DFT results

CoAu3In3Sn [Pmm2], spins alternating (100) planes
functional: GGA-PBEsol
density of states within about 0.4 eV of the Fermi level: 0.573 states/eV per atom
largest spin moment on one atom: 0.000 μB
energy relative to the ferromagnetic start: 2.18 meV per Co atom

Au2Sn2Te3 [No. 14], same cell size and shape as Ag2Sn2Te3
functional: optB88-vdW
density of states within about 0.4 eV of the Fermi level: 0.212 states/eV per atom

Bi10La6NbTi [No. 162], +1% biaxial (0001) strain at constant perpendicular cell length
functional: GGA-PBEsol
density of states within about 0.4 eV of the Fermi level: 0.589 states/eV per atom
mean in-plane stress, positive in tension: 1.338 GPa

Al10As2GaInN10 [No. 1], +1% axial strain in the [100] direction
functional: r²SCAN
density of states within about 0.4 eV of the Fermi level: 0.034 states/eV per atom
energy relative to the unstrained cell: 0.657 meV/atom
uniaxial stress, positive in tension: 1.805 GPa